DFT results

[HSE06] In2Mg3S6 (space group No. 146): calculated minimum direct energy gap = 2.69 eV, calculated band gap with SOC = 2.69 eV
[HSE06] ilmenite sodium metaantimonate: calculated minimum direct energy gap = 4.94 eV, calculated band gap with SOC = 4.76 eV, theoretical density = 4.90 g cm⁻³, E_hull (compound itself excluded from the hull) = -102 meV per atom [expt.: band gap = 3.6 eV (ilmenite), density = 4.95 g/cm³ (brizziite, calculated from X-ray cell)]